Computed values

Within r2SCAN-L, the point defect In(Ge) (site 6 of 8) in Ge₄Si₃ [Cm] (substituted fraction x = 1/24) (remark: doubtful: it includes the strain energy of another functional's geometry) is found to have an energy of substitution of 0.82 eV. Zr substituting for Ta (site 1 of 2) in TiTaC [R3m] (1 in 8) was studied in r2SCAN+rVV10, where its energy of substitution equals -0.03 eV. The point defect Se(O) (site 2 of 3) in GeO₂ [Ama2] (substituted fraction x = 1/24) was studied in MACE-MPA-0 (machine-learned potential), where its energy of substitution equals 2.82 eV. Cd substituting for Zn in BeZnSi2P4 [I-4] (1 in 5) was studied in MACE-MPA-0 (machine-learned potential), where its energy of substitution equals 0.84 eV. Within r2SCAN, Cu substituting for Cd (site 3 of 5) in MgCd5S4Te2 [Cm] (1 in 15) (remark: doubtful) is found to have an energy of substitution of 1.36 eV. Within PBEsol, Se substituting for As in Sr4As2Te [I41/amd] (1 in 8) is found to have an energy of substitution of -1.02 eV. The point defect Ag(Ti) (site 1 of 3) in Ti₃TaAl₈ [Amm2] (substituted fraction x = 1/9) was studied in HSE06 (remark: doubtful: it includes the strain energy of another functional's geometry), where its energy of substitution equals 1.91 eV. As substituting for S (6-fold site) in RbKAu2S2 [Amm2] (1 in 8) was studied in PBEsol, where its energy of substitution equals 1.71 eV. Cl substituting for O (site 1 of 6) in monoclinic BaIrO3 [C2/m] (1 in 18) was studied in vdW-DF-cx (remark: doubtful: it includes the strain energy of another functional's geometry), where its energy of substitution equals 1.69 eV. Within r2SCAN, Pt substituting for As in Cu3AsS4 [Pmn21] (1 in 4) is found to have an energy of substitution of 0.49 eV. Within HSE06, the point defect Zn(Ga) in Sc₂GaAlN₄ [Pm] (substituted fraction x = 1/4) is found to have an energy of substitution of 2.75 eV. The point defect Pd(Cu) in Ni₂CuAl₃ [P4/mmm] (substituted fraction x = 1/4) was studied in PET-OMat-S (machine-learned potential), where its energy of substitution equals -1.28 eV. Within MACE-MPA-0 (machine-learned potential), the point defect Te(As) (site 1 of 3) in Ga₅PAs₃Sb [R3m] (substituted fraction x = 1/12) is found to have an energy of substitution of 0.29 eV. The point defect Cd(Cu) (next to 8 In and 2 Ni) in NiAgCu₂In₈ [C222] (substituted fraction x = 1/6) was studied in MACE-MPA-0 (machine-learned potential), where its energy of substitution equals 0.44 eV. Ti substituting for Nb in Nb2PdAl3 [P63/mmc] (1 in 12) was studied in LDA (remark: doubtful: it includes the strain energy of another functional's geometry), where its energy of substitution equals 0.07 eV. The point defect Fe(Rh) in Ca₂RhNiGe₂ [P4̄m2] (substituted fraction x = 1/4) was studied in PBEsol, where its energy of substitution equals 0.83 eV.